DFT-LDA gives Pt4NiPd4 (space group I4/mmm) (remark: doubtful: it includes the strain energy of another functional's geometry) an E_mix (ref. Pd4Ni5 and Pd4Pt5, both I4/mmm) of -5.360 meV/atom.